{"formula": "Sr2Au3Bi", "sg": "P21/m", "case": "(101) surface", "xc": "DFT-PBEsol", "E_vac − EF [eV]": 3.16}
{"formula": "Ce₂Zr₂O₇ pyrochlore", "case": "(211) surface", "xc": "DFT-r2SCAN", "E_vac − EF [eV]": 3.47}